Computed values

## L12 PtNi3, ↑↓↑↓ spin stacking of (111) planes
DFT (r2SCAN) results
net magnetic moment μ: 0.00 Bohr magnetons per atom
lab value: PtNi3 (Cu3Au type, Pm-3m): saturation moment per atom = 0.415 μB (0 K, ordered state)

## Pt2Si3 (P63/mmc)
rSCAN results
mean atomic volume: 15.9 Å³ per atom

## AgZrNO (P4/mmm), at 2.5 GPa
DFT (r2SCAN) results
mean atomic volume: 12.2 Å³ per atom

## Sc3Hf2N4 (R-3m), ε_[0001] = +1%, uniaxial
PET-OMat-S (machine-learned potential) results
mean atomic volume: 13.1 Å³ per atom

## Ge2SnCl7F (Cm)
r2SCAN+rVV10 results
calculated bandgap: 2.14 eV

## CuInTe2 (I-42d)
DFT (r2SCAN) results
E_form: -0.37 eV/atom
lab value: formation enthalpy = -107.1 kJ/mol, or -0.2775 eV/atom

## Ti4CrMoPt2 (P4/mmm), on the lattice of Ti4CrMoCo2
AM05 results
calculated bandgap: 0.00 eV

## TaNiSi2 (Cmcm), in the ZrNiSi2 lattice
MACE-MPA-0 (machine-learned potential) results
arithmetic mean of the Voigt and Reuss shear moduli: 18.12 GPa
aggregate Young's modulus Y (VRH): 51.54 GPa
ν_VRH: 0.422
longitudinal sound speed in the polycrystalline material: 4.014 km/s
shear sound speed (polycrystalline): 1.475 km/s
Debye temperature from elastic constants: 203.3 K

## InGa6P4As3 (R3m)
DFT-PBEsol results
E_form: -0.33 eV/atom

## Sc3Zr2N4 (R-3m)
DFT-PBEsol results
min. optical phonon freq. at Γ (imag. as negative): 84.46 1/cm

## MnPdNi (C2/m)
DFT (r2SCAN) results
net magnetic moment μ: 1.65 Bohr magnetons per atom

## neon (Im-3m)
HSE06+D3 results
calculated bandgap: 14.69 eV
lab value: Ne (solid, Fm-3m): band gap = 21.58 eV